formula, symmetry, system, theory, remark, result
ordered Sc0.5In0.5N, "P4/mmm, #123", "+1% strain along [110], no Poisson relaxation", DFT (r2SCAN), doubtful, hole eff. mass (directional harmonic avg.) 0.599 mₑ
zincblende magnesium selenide, -, -, PET-OMat-S (machine-learned potential), -, volume per atom 27.0 Å3/atom